First-principles data

[r²SCAN with HSE06 band edges] InF3 [R-3c], vacant F site (Va_F): trap level E_t − E_v (+1/−1) = 5.34 eV, trap depth E_c − E_t (+1/−1) = 1.12 eV
[r²SCAN with HSE06 band edges] Mg8B5N10I [Imma], Be replacing B (Be_B), 8h site at (0, 0.11, 0.1) (remark: further charges may be stable): unpaired electron number in the q = 0 state = 1, unpaired electron number in the q = -1 state = 0.00
[HSE] MgTa2O6 [Pbcn], vacant O site (Va_O), crystallographic site 8d, x/a = 0.08, y/b = 0.12, z/c = 0.59: trap level E_t − E_v (+2/+1) = 4.05 eV, trap depth E_c − E_t (+2/+1) = 1.70 eV, trap level E_t − E_v (+1/0) = 4.41 eV, trap depth E_c − E_t (+1/0) = 1.35 eV, trap level E_t − E_v (0/−1) = 5.42 eV, trap depth E_c − E_t (0/−1) = 0.34 eV
[r²SCAN] Cu2B2SeS3 [C2], (11-1)-oriented surface, top layer S, then Cu, from the bulk band edges: electron affinity χ = 3.39 eV